Relaxed structures from a DFT study of Cd on Al's site at the P core of the 30° Shockley partial in AlP (F-43m)

They can include metastable forms and reference structures, such as a clean host or a free molecule. Learned potentials proposed many of the starting structures, and made any amorphous part.

The defect in the dipole's cell (Al287CdP288, charge +1), relaxed in r2SCAN:
576
Lattice="20.7067 -18.9869 0.9243 19.6401 18.9869 -0.847 0 0 15.4947" pbc="T T T"
P 12.066 9.086 -0.364
Al 14.318 9.864 -0.254
Al 27.742 9.871 -0.307
P 16.599 5.919 -0.199
P 23.319 5.912 -0.163
Al 18.837 6.699 -0.165
Al 25.541 6.71 -0.211
P 18.815 9.071 -0.185
P 25.518 9.071 -0.225
Al 21.051 9.857 -0.178
P 14.343 12.247 -0.238
P 21.054 12.228 -0.15
Al 16.596 13.024 -0.162
Al 23.286 13.018 -0.177
P 21.157 2.751 -0.079
Al 16.653 3.546 -0.129
Al 23.376 3.546 -0.095
P 16.656 15.401 -0.085
P 23.308 15.387 -0.109
Al 18.911 16.203 -0.059
Al 14.687 0.381 0.024
Al 21.28 0.383 0.044
P 19.059 -0.402 0.056
P 16.961 -3.557 0.202
Al 19.187 -2.769 0.168
Al 25.933 -2.775 0.243
Al 12.564 -2.812 0.261
P 28.29 -6.711 0.378
Al 10.363 -6.071 0.448
P 30.559 -3.491 0.389
Al 30.537 -5.895 0.469
P 10.401 -3.755 0.451
P 8.103 -6.767 0.569
Al 5.887 -2.789 0.683
Al 32.829 -2.732 0.776
P 5.896 -0.407 0.792
Al 3.753 0.43 0.899
P 39.786 -0.406 0.999
P 32.972 -0.359 1.11
Al 37.57 0.397 1.053
P 4.082 2.783 1.148
Al 6.368 3.541 1.219
P 6.419 5.919 1.32
Al 33.313 3.631 1.407
P 33.354 5.984 1.449
Al 8.681 6.684 1.496
P 9.195 -0.624 1.604
P 11 2.861 1.561
P 31.085 2.925 1.578
P 13.228 5.94 1.645
Al 28.876 6.775 1.612
P 28.871 9.124 1.618
Al 10.94 9.887 1.554
Al 13.242 3.561 1.707
P 26.671 5.931 1.718
Al 15.466 6.713 1.724
P 15.453 9.088 1.694
Al 17.696 9.865 1.749
Al 24.398 9.855 1.72
P 24.391 12.218 1.745
P 17.793 2.755 1.83
P 24.507 2.756 1.846
Al 20.023 3.541 1.847
Al 26.716 3.565 1.793
P 19.964 5.911 1.781
Al 22.194 6.699 1.774
P 22.168 9.067 1.757
P 17.711 12.239 1.776
Al 19.952 13.027 1.795
P 29.002 -0.425 1.908
P 20.002 15.4 1.871
Al 22.242 16.204 1.853
P 15.716 -0.398 2.039
P 22.421 -0.412 1.991
Al 17.934 0.388 1.993
Al 24.63 0.389 1.979
P 18.087 -16.219 2.108
Al 20.327 -15.418 2.075
P 20.326 -3.563 2.112
Al 15.843 -2.763 2.142
Al 22.555 -2.779 2.12
Cd 11.435 0.424 2.097
P 20.391 -13.047 2.158
Al 22.636 -12.259 2.169
Al 15.946 -12.23 2.218
P 15.945 -9.869 2.247
P 22.655 -9.886 2.201
Al 18.178 -9.082 2.203
Al 24.9 -9.104 2.245
P 18.152 -6.716 2.191
P 24.89 -6.728 2.222
Al 20.385 -5.931 2.176
P 13.629 -3.568 2.24
P 27.09 -3.566 2.208
Al 31.055 0.651 2.166
Al 13.677 -5.93 2.271
Al 27.132 -5.941 2.292
Al 9.212 -2.886 2.291
Al 29.325 -2.751 2.252
P 29.405 -9.908 2.382
Al 11.47 -9.097 2.377
P 11.457 -6.744 2.41
P 31.668 -6.703 2.432
Al 6.978 -5.987 2.517
Al 33.927 -5.945 2.615
P 6.99 -3.634 2.569
Al 7.237 0.373 2.591
P 33.982 -3.564 2.69
Al 36.255 -2.786 2.783
P 2.739 -0.407 2.853
Al 0.534 0.402 2.9
P 36.454 -0.415 2.968
Al 34.245 0.377 3.043
P 7.539 2.704 3.136
P 34.393 2.76 3.297
Al 32.242 6.76 3.406
Al 9.824 3.477 3.453
P 9.805 5.878 3.473
P 29.997 6.033 3.535
P 12.065 9.079 3.513
Al 30.027 3.692 3.555
Al 12.059 6.685 3.559
P 25.526 9.082 3.648
Al 14.316 9.86 3.621
Al 27.75 9.889 3.57
P 14.34 12.242 3.637
P 14.393 2.745 3.686
P 27.858 2.761 3.712
Al 16.636 3.534 3.745
P 16.593 5.911 3.675
P 23.326 5.917 3.711
Al 18.832 6.697 3.71
Al 25.548 6.717 3.659
P 18.816 9.072 3.689
Al 21.053 9.862 3.696
P 21.065 12.236 3.724
Al 16.591 13.021 3.714
Al 23.301 13.03 3.696
P 21.164 2.754 3.793
Al 23.382 3.549 3.775
P 16.647 15.397 3.794
P 23.355 15.406 3.765
Al 18.898 16.199 3.818
P 19.094 -0.405 3.925
P 25.752 -0.409 3.938
Al 21.305 0.387 3.917
Al 27.964 0.381 3.88
P 21.43 -16.213 4.004
Al 23.683 -15.417 4.017
Al 19.201 -2.772 4.042
Al 14.551 0.379 3.973
Al 16.981 -15.417 4.058
P 17.043 -13.045 4.137
P 23.752 -13.044 4.108
Al 19.28 -12.25 4.102
P 19.292 -9.879 4.136
Al 21.531 -9.092 4.134
P 21.513 -6.721 4.119
Al 17.034 -5.929 4.131
Al 23.753 -5.94 4.145
P 16.981 -3.564 4.072
P 23.699 -3.568 4.076
Al 25.933 -2.774 4.113
Al 26.006 -12.264 4.172
P 26.034 -9.883 4.193
Al 14.832 -9.085 4.194
P 14.809 -6.727 4.19
P 28.297 -6.702 4.248
P 30.573 -3.465 4.241
Al 12.514 -2.797 4.2
P 12.372 -0.475 4.226
P 12.605 -9.88 4.281
Al 28.284 -9.095 4.296
Al 10.307 -5.905 4.329
Al 30.541 -5.876 4.335
P 10.259 -3.51 4.334
P 8.097 -6.739 4.445
Al 5.961 -2.796 4.545
Al 32.868 -2.765 4.629
P 6.22 -0.419 4.629
Al 3.962 0.39 4.755
Al 31.134 0.65 4.775
P 39.753 -0.412 4.887
Al 37.552 0.399 4.934
P 33.199 -0.431 5.012
P 4.117 2.762 5.014
Al 6.388 3.531 5.065
P 6.426 5.913 5.184
Al 33.348 3.639 5.257
P 33.367 5.99 5.321
Al 8.679 6.693 5.369
Al 10.94 9.89 5.425
P 10.982 2.67 5.492
P 31.142 2.905 5.464
P 13.199 5.892 5.522
Al 28.877 6.774 5.483
P 28.87 9.124 5.494
Al 13.237 3.507 5.595
Al 26.72 3.564 5.63
P 26.672 5.931 5.588
Al 15.448 6.687 5.596
Al 22.197 6.702 5.644
P 15.442 9.068 5.569
P 22.17 9.07 5.63
Al 17.688 9.854 5.622
Al 24.4 9.858 5.592
P 17.708 12.231 5.649
P 24.394 12.222 5.623
P 17.801 2.757 5.698
P 24.511 2.757 5.717
Al 20.028 3.546 5.716
P 19.967 5.915 5.653
Al 19.951 13.024 5.667
P 20.004 15.399 5.739
Al 22.245 16.208 5.714
P 29.213 -0.35 5.823
Al 17.976 0.392 5.848
Al 20.324 -15.414 5.948
P 15.778 -0.41 5.869
P 22.426 -0.409 5.876
Al 24.637 0.391 5.855
P 18.084 -16.216 5.977
P 20.391 -13.043 6.031
Al 22.634 -12.249 6.042
P 20.331 -3.561 5.992
Al 15.86 -2.776 6.004
Al 22.56 -2.777 5.996
Al 15.956 -12.225 6.087
P 15.949 -9.864 6.124
P 22.658 -9.876 6.073
Al 18.182 -9.08 6.078
Al 24.905 -9.094 6.119
P 18.155 -6.714 6.07
P 24.902 -6.716 6.094
Al 13.691 -5.966 6.141
Al 20.388 -5.93 6.052
P 13.657 -3.615 6.099
P 27.123 -3.541 6.073
Al 29.362 -2.711 6.109
Al 11.27 0.365 6.118
Al 11.47 -9.104 6.215
P 11.459 -6.752 6.213
Al 27.146 -5.923 6.16
P 29.404 -9.902 6.257
P 31.666 -6.7 6.301
Al 6.982 -5.986 6.404
Al 9.209 -2.891 6.4
Al 33.929 -5.958 6.495
P 6.982 -3.628 6.481
P 33.985 -3.579 6.573
Al 36.255 -2.789 6.665
P 2.765 -0.4 6.661
Al 0.551 0.402 6.738
Al 7.128 0.41 6.701
P 36.469 -0.417 6.878
Al 34.288 0.428 6.92
P 7.504 2.749 7.031
P 9.217 -0.585 7.097
P 34.418 2.789 7.168
P 9.807 5.866 7.335
Al 32.244 6.775 7.268
Al 9.808 3.47 7.351
Al 30.006 3.664 7.379
P 30.009 6.009 7.402
Al 12.058 6.683 7.433
P 12.064 9.076 7.383
Al 27.743 9.872 7.446
P 16.596 5.918 7.548
Al 25.543 6.711 7.527
P 25.52 9.074 7.521
Al 14.316 9.854 7.496
P 14.343 12.237 7.516
P 14.427 2.75 7.564
P 27.838 2.789 7.581
Al 16.661 3.548 7.615
Al 23.38 3.549 7.642
P 23.321 5.915 7.584
Al 18.835 6.7 7.581
P 18.813 9.072 7.563
Al 21.05 9.858 7.569
P 21.055 12.229 7.598
Al 16.595 13.019 7.589
Al 23.288 13.019 7.57
P 23.31 15.389 7.64
Al 28.002 0.433 7.7
P 21.161 2.753 7.666
P 16.657 15.397 7.671
Al 18.913 16.201 7.694
P 19.078 -0.402 7.814
P 25.805 -0.402 7.799
Al 14.703 0.394 7.8
Al 21.296 0.387 7.797
P 21.436 -16.213 7.871
Al 17.009 -15.407 7.935
Al 23.691 -15.42 7.878
P 23.716 -3.56 7.947
Al 19.198 -2.77 7.919
P 12.545 -0.452 7.934
P 17.052 -13.039 8.01
P 23.753 -13.046 7.973
Al 26.008 -12.273 8.039
Al 19.288 -12.246 7.977
P 19.299 -9.876 8.009
Al 21.537 -9.088 8.008
P 21.523 -6.717 7.992
Al 17.03 -5.928 8.008
Al 23.762 -5.934 8.016
P 16.974 -3.561 7.954
Al 12.566 -2.825 8.038
Al 25.953 -2.772 7.977
P 26.033 -9.889 8.065
Al 14.827 -9.087 8.072
P 14.803 -6.728 8.078
P 28.292 -6.704 8.122
P 30.559 -3.481 8.115
P 12.588 -9.855 8.154
Al 28.281 -9.098 8.171
Al 10.365 -6.075 8.196
Al 30.538 -5.892 8.209
P 10.4 -3.754 8.204
P 8.105 -6.763 8.32
Al 5.889 -2.794 8.425
Al 32.838 -2.797 8.493
P 5.933 -0.412 8.552
Al 3.777 0.424 8.657
P 33.095 -0.412 8.808
P 39.799 -0.409 8.762
Al 37.59 0.399 8.817
P 4.086 2.78 8.897
Al 6.368 3.544 8.963
Al 33.372 3.647 9.121
P 6.417 5.92 9.067
Al 31.103 0.644 9.197
P 33.361 5.991 9.186
Al 8.681 6.676 9.243
P 11.024 2.71 9.349
P 31.129 2.928 9.328
Al 10.939 9.882 9.3
P 9.252 -0.596 9.371
P 13.211 5.911 9.394
Al 28.882 6.763 9.353
P 15.446 9.074 9.446
P 28.875 9.115 9.369
Al 13.266 3.534 9.467
Al 26.705 3.577 9.509
P 19.963 5.914 9.526
P 26.672 5.938 9.462
Al 15.458 6.696 9.473
Al 22.193 6.703 9.518
P 22.17 9.071 9.503
Al 17.691 9.856 9.498
Al 24.4 9.86 9.465
P 17.709 12.232 9.526
P 24.398 12.226 9.492
Al 19.951 13.023 9.545
P 17.796 2.756 9.576
P 24.506 2.757 9.587
Al 20.026 3.545 9.59
P 20.002 15.397 9.622
Al 22.242 16.203 9.603
P 22.448 -0.408 9.737
P 29.123 -0.39 9.727
Al 17.949 0.391 9.742
Al 24.66 0.394 9.715
Al 20.336 -15.415 9.824
P 15.733 -0.403 9.79
Al 11.36 0.381 9.757
P 18.095 -16.216 9.858
P 20.394 -13.044 9.906
Al 22.638 -12.255 9.916
P 22.658 -9.88 9.947
Al 18.184 -9.083 9.949
P 18.161 -6.718 9.939
Al 20.393 -5.93 9.923
P 20.34 -3.562 9.861
Al 15.857 -2.77 9.89
Al 22.569 -2.776 9.866
Al 15.959 -12.231 9.959
P 15.952 -9.874 9.993
Al 24.903 -9.097 9.991
P 24.898 -6.717 9.968
Al 13.683 -5.946 10.023
Al 27.141 -5.929 10.036
P 13.642 -3.58 9.995
P 27.114 -3.545 9.952
Al 29.364 -2.77 10.004
P 29.405 -9.915 10.128
Al 11.473 -9.103 10.122
Al 9.231 -2.9 10.056
P 11.459 -6.748 10.158
P 31.664 -6.705 10.176
Al 6.985 -5.977 10.265
P 7 -3.615 10.316
Al 33.925 -5.955 10.367
P 33.972 -3.566 10.444
Al 7.24 0.392 10.368
Al 36.247 -2.793 10.533
P 2.743 -0.408 10.603
P 36.416 -0.412 10.723
Al 0.537 0.402 10.656
Al 34.235 0.446 10.78
P 7.541 2.716 10.886
P 34.401 2.799 11.046
Al 32.25 6.752 11.15
Al 9.829 3.454 11.229
P 9.814 5.855 11.206
Al 29.978 3.661 11.289
P 30.009 5.999 11.277
Al 12.061 6.68 11.311
P 12.064 9.074 11.258
Al 27.75 9.891 11.313
P 14.403 2.747 11.445
P 16.592 5.909 11.424
Al 25.543 6.722 11.402
P 18.815 9.07 11.437
P 25.525 9.086 11.393
Al 14.314 9.859 11.371
Al 21.053 9.86 11.444
P 14.335 12.245 11.39
Al 23.302 13.029 11.445
P 21.162 2.755 11.536
P 27.816 2.788 11.459
Al 16.649 3.535 11.496
Al 23.376 3.554 11.515
P 23.323 5.92 11.454
Al 18.832 6.696 11.457
P 21.067 12.234 11.471
Al 16.589 13.02 11.462
P 16.64 15.398 11.543
P 23.357 15.405 11.512
Al 27.959 0.44 11.636
Al 18.894 16.197 11.566
P 19.105 -0.408 11.665
P 25.777 -0.409 11.681
Al 14.536 0.384 11.692
Al 21.311 0.389 11.653
P 21.431 -16.213 11.756
Al 17.006 -15.405 11.81
Al 23.683 -15.417 11.766
P 16.989 -3.57 11.819
P 23.709 -3.564 11.824
Al 19.208 -2.775 11.787
P 12.275 -0.409 11.805
P 17.046 -13.038 11.887
P 23.749 -13.044 11.855
Al 26.001 -12.263 11.919
Al 19.284 -12.246 11.851
P 19.294 -9.876 11.885
P 26.03 -9.882 11.939
Al 14.835 -9.098 11.94
Al 21.534 -9.09 11.882
P 14.816 -6.741 11.935
P 21.518 -6.718 11.868
Al 17.038 -5.935 11.877
Al 23.758 -5.938 11.893
Al 12.497 -2.773 11.914
Al 25.945 -2.779 11.862
P 12.604 -9.889 12.027
Al 28.279 -9.096 12.038
P 28.289 -6.704 11.995
P 30.556 -3.489 12.006
Al 10.311 -5.914 12.079
Al 30.537 -5.9 12.087
P 10.261 -3.515 12.093
P 8.097 -6.736 12.191
Al 5.961 -2.79 12.298
Al 32.834 -2.789 12.38
P 6.214 -0.414 12.381
Al 3.956 0.393 12.504
P 39.726 -0.411 12.631
P 33.068 -0.399 12.691
Al 37.522 0.403 12.69
P 4.114 2.763 12.762
Al 6.383 3.536 12.825
P 6.425 5.917 12.927
Al 33.363 3.646 13.023
P 33.357 5.991 13.076
Al 8.678 6.699 13.1
Al 31.096 0.646 13.229
P 31.117 2.934 13.222
Al 28.874 6.768 13.226
P 28.87 9.117 13.232
Al 10.941 9.888 13.172
P 10.976 2.681 13.25
P 13.2 5.894 13.273
P 26.664 5.94 13.334
Al 15.449 6.688 13.347
P 15.443 9.068 13.316
Al 24.399 9.855 13.341
P 17.803 2.757 13.448
Al 13.237 3.509 13.357
Al 26.688 3.581 13.399
P 19.967 5.913 13.399
Al 22.196 6.701 13.393
P 22.169 9.068 13.377
Al 17.689 9.854 13.37
P 17.708 12.231 13.395
P 24.392 12.219 13.371
Al 19.951 13.023 13.413
P 24.491 2.757 13.46
Al 20.03 3.544 13.464
P 20.003 15.397 13.483
Al 22.243 16.207 13.461
P 15.768 -0.409 13.581
P 22.411 -0.412 13.612
P 29.096 -0.402 13.607
Al 17.969 0.39 13.573
Al 24.616 0.392 13.592
P 18.077 -16.216 13.735
Al 20.322 -15.414 13.699
P 20.328 -3.564 13.74
Al 15.852 -2.775 13.74
Al 22.557 -2.779 13.743
P 20.387 -13.043 13.781
Al 22.631 -12.25 13.791
Al 15.954 -12.227 13.842
P 22.655 -9.878 13.822
Al 18.179 -9.082 13.828
P 18.153 -6.716 13.819
P 24.896 -6.721 13.844
Al 20.386 -5.932 13.8
P 13.647 -3.607 13.808
P 27.107 -3.552 13.833
Al 11.235 0.362 13.832
P 15.945 -9.868 13.876
Al 24.902 -9.098 13.868
Al 13.688 -5.96 13.868
Al 27.14 -5.936 13.915
Al 29.355 -2.777 13.899
P 29.404 -9.899 13.992
Al 11.47 -9.109 13.963
P 11.46 -6.758 13.96
P 31.665 -6.702 14.053
Al 6.979 -5.987 14.153
Al 33.921 -5.94 14.244
P 6.974 -3.633 14.23
Al 9.196 -2.887 14.157
P 33.962 -3.551 14.331
Al 36.24 -2.787 14.412
P 2.747 -0.4 14.398
Al 0.538 0.403 14.476
Al 7.12 0.413 14.455
P 36.39 -0.409 14.612
Al 34.193 0.429 14.725
P 9.192 -0.595 14.835
P 7.503 2.756 14.777
P 34.391 2.789 14.937
Al 32.236 6.774 15.034
Al 9.801 3.52 15.102
P 9.799 5.907 15.063
P 29.996 6.019 15.148
Al 29.968 3.677 15.187
Al 12.059 6.694 15.184
P 14.424 2.748 15.315
P 27.806 2.786 15.325
P 12.571 -0.488 15.538
P 25.732 -0.41 15.536
Al 27.914 0.429 15.5
P 21.433 -16.214 15.618
Al 23.688 -15.418 15.627
Al 16.99 -15.41 15.69
P 23.752 -13.046 15.72
Al 19.281 -12.249 15.727
P 21.515 -6.722 15.742
P 23.701 -3.568 15.696
P 17.043 -13.042 15.763
Al 26.009 -12.275 15.788
P 19.293 -9.88 15.759
P 26.033 -9.892 15.812
Al 14.821 -9.079 15.82
Al 21.532 -9.093 15.758
P 14.794 -6.717 15.818
Al 17.022 -5.924 15.753
Al 23.753 -5.941 15.768
P 12.584 -9.856 15.904
Al 28.282 -9.103 15.916
